Calculated properties

With harmonic transition-state theory on RPBE//rev-vdW-DF2, we obtain for the reaction Ru(dmbd)(CO)3* → Ru(dmbd)(CO)2* + CO* on Ru(10-15) (dmbd: 2,3-dimethylbutadiene) (remark: a bond is so stretched that an adsorbate may be little more than its pieces; an earlier saddle may be higher; it probably has a faster way to split) a lg(k_rev/s⁻¹) at 300 °C, site-normalised, unit coverages of 1.0. With PBE0-D3(BJ)//ωB97X-D3(BJ), we obtain for the gas-phase dissociation ZrH(iPr)3 → Zr(iPr)3 + H (remark: not checked against measurements) a 0 K bond dissociation energy of 3.13 eV. With r2SCAN on r2SCAN+rVV10 geometries, we obtain for the reaction Zr-O + NH3 → Zr-NH2 + H-O of one molecule with one Zr-O bond in amorphous phase of ZrSiO4 (one typical site with d(Zr–O) = 2.19 Å, CN(attacked Zr) = 7 O, CN(leaving O) = 1 Si + 2 Zr, angles at O = 102° and 105° to this bond) (remark: not checked against measurements; a learned potential made the glass; other bonds change too; the search is unsure in glasses with a metal; includes a lasting rearrangement of the glass) an energy of the pre-reaction complex relative to the gas-phase molecule and the bare glass of 0.53 eV. With rev-vdW-DF2, we obtain for gaseous WC4F6O4, the monomer of W2(O2CCF3)4 (from the crystal with space group P-1, 1 formula unit per primitive cell, hypothetical packing copied from the Mo analogue) a lowest vibrational frequency in the harmonic approximation of 6 cm-1.